Calculated properties

formula & case & functional & remark & E_a,app (from the gas-phase reactant) [eV] \\
\hline
reaction Ru(C2H5)Cp(CO)2* → RuCp(CO)2* + C2H5* on Ru(10-15) precovered with 4.1 C2H5 per nm² & supercell area of 1.69 nm² & rev-vdW-DF2 & this method missed its lab check on clean surfaces' barriers; any barrier to entering the layer is left out & -1.34 \\